Simulation summary

1. tetragonal Y2Ni3CuSn4 in P-4m2, no. 115: r2SCAN theoretical band-gap energy (incl. SOC) 0.00 eV